Relaxed structures from a DFT study of Li on C's site in C (Fd-3m)

They can include metastable forms, forms that only their symmetry keeps from distorting, and reference structures, such as a clean host or a free molecule. Many lattices were held, and may come from another functional. Learned potentials proposed many of the starting structures, and made any amorphous part.

A supercell with the defect (215 C and 1 Li atoms, charge -1), relaxed in HSE06:
216
Lattice="0 0 10.6793 0 -10.6793 0 10.6793 0 0" pbc="T T T"
C 0.445 -10.234 0.447
C 7.565 -10.239 0.445
C 2.225 -8.454 0.444
C 9.345 -8.457 0.447
C 3.999 -6.68 0.441
C 7.569 -6.68 0.449
C 5.776 -4.903 0.435
C 9.338 -4.896 0.444
C 0.441 -3.115 0.445
C 3.999 -3.11 0.45
C 7.56 -3.12 0.44
C 2.222 -1.335 0.447
C 5.784 -1.341 0.444
C 9.343 -1.337 0.445
C 4.006 -10.251 0.459
C 5.785 -8.465 0.451
C 0.428 -6.673 0.459
C 2.215 -4.894 0.451
C 3.114 -9.347 1.337
C 6.676 -9.349 1.338
C 10.236 -9.345 1.337
C 1.332 -7.565 1.337
C 4.894 -7.568 1.334
C 8.458 -7.567 1.338
C 3.111 -5.786 1.334
C 6.672 -5.789 1.329
C 10.226 -5.786 1.34
C 1.33 -4.003 1.337
C 4.891 -4.007 1.329
C 8.451 -4.006 1.331
C 3.112 -2.221 1.339
C 6.673 -2.229 1.331
C 10.232 -2.225 1.335
C 4.893 -0.454 1.341
C 1.334 -0.444 1.337
C 8.454 -0.447 1.335
C 2.225 -10.233 2.228
C 5.786 -10.238 2.226
C 9.345 -10.235 2.226
C 0.447 -8.454 2.228
C 4.005 -8.456 2.226
C 7.567 -8.457 2.225
C 2.224 -6.675 2.225
C 5.784 -6.677 2.221
C 9.346 -6.674 2.226
C 0.442 -4.894 2.226
C 4.002 -4.896 2.221
C 7.564 -4.896 2.218
C 2.222 -3.113 2.225
C 5.784 -3.115 2.218
C 9.343 -3.115 2.223
C 0.444 -1.334 2.226
C 4.005 -1.333 2.227
C 7.564 -1.337 2.223
C 1.337 -9.342 3.119
C 4.897 -9.345 3.115
C 8.457 -9.345 3.116
C 3.116 -7.563 3.115
C 6.678 -7.566 3.11
C 10.237 -7.564 3.117
C 1.334 -5.783 3.115
C 4.895 -5.784 3.109
C 8.46 -5.786 3.106
C 3.114 -4.001 3.11
C 6.675 -4.004 3.105
C 10.234 -4.004 3.114
C 1.334 -2.223 3.116
C 4.893 -2.219 3.106
C 8.454 -2.225 3.113
C 3.115 -0.443 3.117
C 6.676 -0.446 3.114
C 10.235 -0.444 3.116
C 0.448 -10.232 4.007
C 4.008 -10.232 4.007
C 7.566 -10.234 4.005
C 5.786 -8.454 4.003
C 9.348 -8.454 4.007
C 2.229 -8.45 4.011
C 0.448 -6.672 4.007
C 4.006 -6.673 4.003
C 7.579 -6.673 3.988
C 2.225 -4.894 4.003
C 5.789 -4.89 3.99
C 9.346 -4.894 4.001
C 0.445 -3.113 4.005
C 4.006 -3.101 3.988
C 7.565 -3.114 4
C 2.225 -1.331 4.007
C 5.786 -1.334 4.001
C 9.345 -1.334 4.004
C 3.12 -9.341 4.898
C 6.675 -9.345 4.895
C 10.238 -9.342 4.897
C 1.338 -7.559 4.898
C 4.902 -7.559 4.89
C 8.457 -7.565 4.892
C 3.121 -5.777 4.89
C 6.7 -5.789 4.863
C 10.234 -5.783 4.894
C 1.335 -4.004 4.894
C 4.891 -3.979 4.862
C 8.457 -4.003 4.89
C 3.114 -2.222 4.892
C 6.676 -2.222 4.89
C 10.236 -2.223 4.894
C 1.337 -0.441 4.897
C 4.897 -0.445 4.894
C 8.457 -0.444 4.894
C 5.805 -6.657 5.749
C 4.022 -4.874 5.749
C 2.23 -10.228 5.789
C 5.786 -10.236 5.785
C 9.348 -10.233 5.785
C 7.563 -8.454 5.785
C 0.451 -8.45 5.789
C 4.017 -8.434 5.805
C 2.245 -6.662 5.805
C 9.345 -6.675 5.783
C 0.444 -4.894 5.785
C 7.57 -4.894 5.775
C 2.225 -3.116 5.785
C 5.785 -3.109 5.774
C 9.345 -3.113 5.782
C 0.447 -1.331 5.785
C 4.005 -1.334 5.783
C 7.567 -1.335 5.782
C 4.988 -5.691 6.5
C 3.088 -7.592 6.647
C 1.338 -9.341 6.68
C 4.902 -9.349 6.68
C 8.457 -9.347 6.674
C 6.67 -7.565 6.674
C 10.234 -7.563 6.676
C 1.331 -5.777 6.68
C 8.453 -5.786 6.671
C 3.115 -4.009 6.674
C 6.685 -3.994 6.666
C 10.23 -4.002 6.673
C 1.332 -2.222 6.674
C 4.894 -2.226 6.671
C 8.458 -2.221 6.672
C 3.116 -0.445 6.676
C 6.678 -0.45 6.673
C 10.237 -0.443 6.675
C 5.783 -4.896 7.53
C 7.579 -10.251 7.566
C 0.448 -10.232 7.567
C 4.006 -10.236 7.566
C 5.805 -8.49 7.582
C 9.345 -8.456 7.564
C 2.245 -8.434 7.577
C 0.444 -6.673 7.566
C 7.56 -6.68 7.559
C 2.19 -4.874 7.582
C 9.34 -4.896 7.562
C 0.428 -3.101 7.566
C 3.999 -3.119 7.559
C 7.569 -3.11 7.559
C 2.224 -1.334 7.564
C 5.784 -1.339 7.562
C 9.346 -1.333 7.565
Li 4.278 -6.403 7.836
C 6.663 -5.799 8.44
C 4.88 -4.016 8.44
C 6.7 -9.376 8.45
C 3.12 -9.349 8.463
C 10.234 -9.345 8.456
C 4.988 -7.738 8.548
C 1.331 -7.559 8.462
C 8.453 -7.568 8.453
C 10.228 -5.784 8.455
C 2.942 -5.691 8.548
C 1.303 -3.979 8.45
C 8.449 -4.007 8.45
C 3.111 -2.226 8.453
C 6.672 -2.23 8.451
C 10.226 -2.219 8.453
C 4.895 -0.451 8.455
C 8.46 -0.454 8.453
C 1.334 -0.445 8.456
C 2.225 -10.236 9.345
C 5.789 -10.249 9.349
C 9.346 -10.238 9.345
C 0.443 -8.454 9.345
C 7.57 -8.465 9.345
C 5.783 -6.709 9.343
C 9.34 -6.677 9.343
C 0.431 -4.891 9.348
C 3.971 -4.896 9.343
C 7.554 -4.903 9.336
C 2.215 -3.109 9.345
C 5.776 -3.125 9.336
C 9.338 -3.116 9.343
C 0.442 -1.334 9.345
C 4.002 -1.339 9.343
C 7.564 -1.342 9.343
C 4.022 -8.49 9.365
C 2.19 -6.657 9.365
C 1.335 -9.345 10.235
C 8.457 -9.349 10.236
C 3.115 -7.565 10.23
C 6.686 -7.573 10.246
C 10.23 -7.566 10.238
C 4.88 -5.799 10.223
C 8.449 -5.789 10.232
C 3.106 -3.994 10.246
C 6.666 -4.013 10.226
C 10.225 -4.004 10.235
C 1.33 -2.222 10.236
C 4.891 -2.23 10.232
C 8.451 -2.229 10.233
C 6.675 -0.454 10.235
C 3.114 -0.45 10.238
C 10.234 -0.446 10.235
C 4.891 -9.377 10.26
C 1.303 -5.789 10.26
